r2SCAN+rVV10 run on α-cristobalite SiO2(101) with 4.9 Si-H per nm², etch step (*O)3SiH + HF(g) + H2O(g) → (*O)3SiF + H2(g) + H2O(g) (HF replacing H, with H2O as the proton's relay), 1.63 nm² surface cell finished: transition-state imaginary frequency ν‡ (lower limit) = 426 cm⁻¹
HSE06 ΔSCF on r2SCAN+rVV10 geometries run on hydroxylated (-111) face of monoclinic-phase HfO₂ bearing 2.3 terminal and 2.3 bridging OH groups per square nanometer, C atom (in C11H13Hf; bonded to 3 H and Hf) of the adsorbed product of the step O-H* + HfCp2Me2 → O-Hf(C5H5)2Me* + CH4, surface coverage 0.76 nm⁻² (remark: not checked against measurements; the product may have lower forms) finished: core-level C 1s binding-energy shift (relative to C bonded to 3 H and Hf in gaseous HfCp2Me2) = -0.27 eV
RPBE//r2SCAN+rVV10 run on adsorbate-free Ge(001)-(2×1) strained biaxially by +1.5% in the surface plane, reaction Si2H6(g) → SiH3* + SiH3* (dissociative adsorption; the two halves go to facing atoms of two dimer rows) at whichever two nearby dimer atoms give the lowest path (bare Ge and bare Ge), 2.64 nm² surface cell (remark: not checked against measurements) finished: adsorption energy before reaction, E(adsorbed) − E(separated) = 0.37 eV, reaction energy ΔE, separated reactants → product, at the most favorable site found = -1.06 eV
HSE run on In₈RhLa₂ (space group P4/mmm, No. 123), geometry optimized at the r²SCAN level finished: a-axis ρ₀λ figure of merit in the constant-mean-free-path approximation = 14.6 ×10⁻¹⁶ Ω m², resistivity–mean free path product for transport along c, constant-λ approximation = 33.1 ×10⁻¹⁶ Ω m², ρλ product (constant mean free path, from the direction-averaged conductivity) = 18.0 ×10⁻¹⁶ Ω m²